AgAu3O2 (No. 166) / AM05 / formation energy: 0.11 eV/atom
Li2CdSiO4 (No. 20) / SCAN / mean electron effective mass: 0.49 m_e
ordered ZnS0.25Se0.75 (No. 25) / PW91 / density of states within about 0.2 eV of the Fermi level: 0.144 states/eV per atom
h-BN, (0001) plane strained biaxially by -2.4% / GW (G₀W₀@PBEsol) / calculated band gap: 5.34 eV; vs observed: unstrained BN (hexagonal, P63/mmc): band gap = 6.4 eV (approximate)
Zr3SiO8 (No. 123), 4.5 GPa / B3LYP+D3(BJ) / calculated smallest direct gap: 2.792 eV
Sr2MgWO6 (No. 87), (001) plane strained biaxially by -2.4% / SevenNet-0 (machine-learned potential) / energy relative to the unstrained cell: 9.480 meV/atom / mean in-plane stress, positive in tension: -5.047 GPa
antifluorite Na2Se (No. 225) / DFT-r2SCAN / calculated smallest direct gap: 2.691 eV
Sn3S2Te (P-3m1), on the lattice of Pb3S2Te / DFT-PBE / density of states within about 0.2 eV of the Fermi level: 0.015 states/eV per atom
In2AlAsBi2 (No. 156), 2 GPa / DFT-PBE / density of states within about 0.2 eV of the Fermi level: 0.066 states/eV per atom
BaPO2I (No. 63) / DFT-PBEsol / formation energy: -1.94 eV/atom
Nb2O5 (Cmmm), +2% uniaxial strain along [001], other dimensions held / DFT-r2SCAN / calculated smallest direct gap: 2.497 eV; vs observed: unstrained Nb2O5 (orthorhombic, Pbam): band gap = 3.5 eV
ordered Hg0.5Zn0.5S (No. 160), (0001) plane strained biaxially by +1% / DFT-PBE / lattice constant a: 4.069 Å / lattice constant c: 19.85 Å / density: 5.778 g/cm³ / mean distance to the nearest neighbour: 2.424 Å / shortest distance from Zn to its first shell of neighbours: 2.343 Å / longest distance from Zn to its first shell of neighbours: 2.446 Å